With SOGGA, we obtain for ordered SrZn1.5Cd0.5GeSi (space group No. 5) (remark: doubtful: the cell and its end members may not have kept one structure) a mixing energy relative to SrZn2GeSi and SrCd2GeSi in the I4mm structure of 12.04 meV/atom.
With PBEsol, we obtain for ordered SrZn0.5Cd1.5GeSi (space group No. 5) (remark: doubtful: the cell and its end members may not have kept one structure) a mixing energy relative to SrZn2GeSi and SrCd2GeSi in the I4mm structure of 10.91 meV/atom.